Simulation summary

formula & system & theory & remark & initial-state In 1s binding energy relative to the average for indium in the defect-free film [eV] & defect-induced initial-state shift in the In 1s binding energy of the same atom [eV] \\
\hline
InGaZnO$_4$ in a low-density amorphous state at 5.24 g/cm³ & In atom (bonded to 5 O; 2.60 Å from the defect) at an O vacancy holding two H (charge 0; as two H on metals; the missing O was bonded to 2 Ga and 2 Zn; nearest metals Ga at 1.8 Å, Zn at 2.1 Å, Ga at 2.7 Å, Zn at 2.7 Å and Zn at 3.6 Å) & r²SCAN & not checked against measurements; a learned potential made the glass; includes a lasting rearrangement of the glass; with the core hole its sign may differ & -0.17 & -0.27 \\